Calculated properties

intermetallic ScTiZr6Cu4 (I4mm, no. 107), +2.4% (001) biaxial strain by SevenNet-l3i5 (machine-learned potential) => cell volume per atom 19.1 A^3/atom
Hg3SbAs2P3 (P31m, no. 157) by HSE06+D3(BJ) => cell volume per atom 24.7 A^3/atom